{"formula": "Zn2ZrSc", "sg": "P4/mmm, tetragonal", "case": "(110) surface plane, 11.5 Å slab", "xc": "HSEsol+SOC", "vacuum work function [eV]": 4.0}
{"formula": "Pd2PtHf", "sg": "I4/mmm, tetragonal", "case": "(100) surface plane, 9.9 Å slab", "xc": "rev-vdW-DF2", "vacuum work function [eV]": 4.6}
{"formula": "PtCo4Ir", "sg": "P-3m1, trigonal", "case": "(11-20) surface plane, 7.8 Å slab", "xc": "DFT-PBEsol", "vacuum work function [eV]": 4.8}
{"formula": "GaPtSi", "case": "film with its surfaces parallel to the (101) planes, slab thickness of about 10 Å, indexed in the ordered cell, Ga atoms nearest the surface replaced with Sn", "xc": "DFT-HSE06", "remark": "doubtful", "vacuum work function [eV]": 4.5}
{"formula": "V2TiSe6", "case": "neutral Ti_V center in a sheet, 27 atoms per supercell", "xc": "DFT-PBEsol", "vacuum work function [eV]": 5.2}
{"formula": "HfNiAs2", "case": "film with its surfaces parallel to the (001) planes, slab thickness of about 13 Å, indexed in the ordered cell, As atoms nearest the surface replaced with Bi", "xc": "DFT-HSE06", "vacuum work function [eV]": 4.2}
{"formula": "AgY5", "sg": "P4/mmm, tetragonal", "case": "(101) surface plane, 13.6 Å slab", "xc": "BLYP", "vacuum work function [eV]": 2.0}
{"formula": "Ag2ClF2", "sg": "Fddd, orthorhombic", "case": "(001) surface plane, 9.5 Å slab", "xc": "DFT (LDA)", "vacuum work function [eV]": 6.7}
{"formula": "AlFeCu2O4", "sg": "P-3m1, trigonal", "case": "(10-10) surface plane, 7.3 Å slab", "xc": "DFT-PBEsol", "remark": "doubtful: the run may have ended in a false, metastable or unconverged electronic or spin state", "vacuum work function [eV]": 4.5}
{"formula": "InLa4Te3", "sg": "I4/mmm, tetragonal", "case": "(100) surface plane, 12.8 Å slab", "xc": "r2SCAN+SOC", "vacuum work function [eV]": 3.1}
{"formula": "Pt2W", "case": "film with its surfaces parallel to the (010) planes, thickness ≈ 8 Å, Au substituted for the outermost Pt", "xc": "DFT-r2SCAN", "vacuum work function [eV]": 5.1}
{"formula": "ZrHf2Sc3N6", "sg": "C2/m, monoclinic", "case": "(010) surface plane, 9.5 Å slab", "xc": "DFT-r2SCAN", "remark": "doubtful: the k-mesh, or the interpolation on it, may be too coarse", "vacuum work function [eV]": 2.8}